DFT results

| Formula | Symmetry | Case | Functional | Length of the most stretched Cu–P bond at 0% tensile strain [Å] | Length of the most stretched Cu–P bond at 1% tensile strain [Å] | Length of the most stretched Cu–P bond at 2.5% tensile strain [Å] | Length of the most stretched Cu–P bond at 5% tensile strain [Å] | Length of the most stretched Cu–P bond at 6.2% tensile strain [Å] | Length of the most stretched Cu–P bond at 7.5% tensile strain [Å] |
|---|---|---|---|---|---|---|---|---|---|
| Cu | Fm-3m | ordered substitutional alloy with P occupying 1/16 of the Cu sites, Cu<sub>15</sub>P, no net charge, symmetry Im-3m, stretched along [110], other stresses zero | r2SCAN | 2.533 | 2.565 | 2.616 | 2.701 | 2.742 | 2.783 |